Computed values

r²SCAN+rVV10 predicts that UO2F2 (R-3m) has a m_h* (ab plane) of 5.3 mₑ and a hole effective mass along [001] of 3.3 mₑ.

r²SCAN+rVV10 predicts that RbLiPaCl6 (P-31c) has a formation energy of -2.27 eV/atom.

r2SCAN predicts that Co3Cu2Ga8 (Cmmm) has an average interband dielectric loss factor ε″ over the 800–2500 nm band of 35.

r²SCAN+rVV10 gives C12H13NO3 (P21) an EFG tensor eigenvalue V_zz for N of -7.87 ×10²¹ V/m², an asymmetry parameter of the electric field gradient at N of 0.12, a N NQCC (absolute value) of 3.89 MHz and a max. NQR freq. (N) of 3.03 MHz.

r2SCAN predicts that BaAgZnGa2 (I-4m2) has an optical reflectivity R at 450 nm of 58 %, an optical reflectivity R at 550 nm of 58 %, an optical reflectivity R at 633 nm of 57 % and an optical reflectivity R at 650 nm of 57 %.

r²SCAN+rVV10 gives Ba2Ca2Sb2O (I4/mmm) a formation energy of -1.92 eV/atom.

r²SCAN+U+rVV10 predicts that FeZrBr7 (Pc) has an atomic volume of 34.7 Å^3/atom.

r2SCAN gives La3Ni2Rh4 (P-1) a density of states at the Fermi level of 0.59 per eV per atom.

r²SCAN+rVV10 gives V4SiTe4 (Pbam) a magnetic moment per atom of 0.00 μ_B/atom.

r2SCAN predicts that ScZrCoZn (F-43m) has a magnetic polarization J of 0.099 T and a spin polarization ratio at the Fermi level of 4 %.

HSE06 gives Li2PbUCl8 (P-1) a theoretical E_g^dir of 3.17 eV.

r2SCAN predicts that Mg4PdPtGe2 (P-6m2) has an elastic constant C11 of 190 GPa, an elastic constant C12 of 98.7 GPa, an elastic constant C13 of 31.1 GPa, an elastic constant C33 of 147 GPa and an elastic constant C44 of 46.1 GPa.

r²SCAN+rVV10 predicts that Ba2Mn2Bi2O (P63/mmc) has a m_h* (ab plane) of 0.47 mₑ and a hole effective mass along [001] of 4.9 mₑ.

r2SCAN gives filled skutterudite PrFe4As12 a barycentre of the filled part of the As 4p band referenced to the Fermi energy of -3.38 eV.

r2SCAN predicts that HfNbAg (P4/nmm) has a bare plasma frequency ω_pl of 4.94 eV, a square root of the mean-square Fermi velocity of 4.77 ×10⁵ m/s, a λ × ρ_0 of 9.99 ×10⁻¹⁶ Ω m², a smallest intraband plasma frequency of 3.81 eV, a highest plasma frequency ω_p in any direction of 5.42 eV and a ρ_0λ along the best axis of 8.14 ×10⁻¹⁶ Ω m².

r²SCAN+SOC gives Cd4B6O13 (I-43m) a spin-orbit-induced spin splitting in the valence band of 0.00 meV and a conduction-band spin splitting of 0.00 meV.